## reaction NiCp(NO)(g) + 2 AlI3(g) + 4 H2(g) → NiAl(s) + AlCp(g) + 1/2 N2(g) + H2O(g) + 6 HI(g)
rev-vdW-DF2 results
remark: this method missed its lab check, putting depositions too far uphill
electronic energy change of the reaction, ΔE: 2.49 eV
reaction free energy at 200 °C with each gas at 1 bar: 1.33 eV
reaction free energy at 300 °C with each gas at 1 bar: 1.09 eV
reaction free energy at 400 °C with each gas at 1 bar: 0.86 eV

## reaction RuCp2(g) + 15/2 O3(g) → Ru(s) + 10 CO2(g) + 5/2 H2(g) + 5/2 H2O(g)
RPBE//rev-vdW-DF2 results
remark: this method missed its lab check, putting depositions too far uphill
electronic energy change of the reaction, ΔE: -57.00 eV
reaction free energy at 200 °C with each gas at 1 bar: -61.19 eV
reaction free energy at 300 °C with each gas at 1 bar: -62.05 eV
reaction free energy at 400 °C with each gas at 1 bar: -62.91 eV